Crystal	Method	Remark	n-type Schottky barrier height [eV]	p-type Schottky barrier height [eV]
P4_2/mnm IrO2(100)/Cc Ga2Se3(010)	r²SCAN+rVV10 with HSE06 band edges	this method failed a lab check: a barrier's change between two metals on one substrate	1.40	0.660
Fm-3m Pt(100)/I4/mmm Ba2PbO4(001)	r²SCAN+rVV10 with HSE06 band edges	this method failed a lab check: a barrier's change between two metals on one substrate	-0.0674	2.48
Fm-3m Rh(111)/P6_3/mmc BaAgP(0001)	r²SCAN+rVV10 with HSE06 band edges	this method failed a lab check: a barrier's change between two metals on one substrate	0.952	-0.217
Fm-3m ScSb(100)/I4_1/a BaMoO4(001), fit 2	r²SCAN+rVV10 with HSE06 band edges	this method failed a lab check: a barrier's change between two metals on one substrate	0.797	4.73